DFT results

Crystal, Space group, Functional, DOS at the Fermi level [per eV per atom]
FeV3, P4/mmm, DFT-r2SCAN, 0.65